crystal, space group, case, method, remark, result
Al5AsP4, "Cmc21, #36", (510) face, r²SCAN+rVV10, -, E_surf 1.0 J m⁻²
GeV(BO3)2, R-3, -, r²SCAN+U, -, max. atomic moment 2.32 μB; net magnetization 0.00 T; energy change from FM to the most stable non-FM ordering -4 meV per magnetic atom
Mg20CoO21, "P-3m1, #164", -, r²SCAN+U, -, K_0 168 GPa
Li4Be2As2S, P-3m1, -, HSE06+D3, -, cell volume per atom 14 A^3/atom
Ra8Sn3Bi, Pm-3m, -, r2SCAN meta-GGA, -, K_0 19 GPa
Li3O2, "P63/mmc, #194", -, r2SCAN meta-GGA, -, cell volume per atom 8 A^3/atom
Sr2HfO4, "Pbam, #55", (001) face, r2SCAN meta-GGA, -, E_surf 1.1 J m⁻²
RbPrO2, "R-3m, #166", -, r²SCAN+rVV10, 4f moments left out, net spin moment 0.0 Bohr magnetons per atom